{"compound": "LiInSeS", "space_group": "I212121", "method": "DFT-PBEsol", "remark": "without LO-TO splitting", "maximum zone-center phonon frequency (no LO-TO splitting) [cm-1]": 365}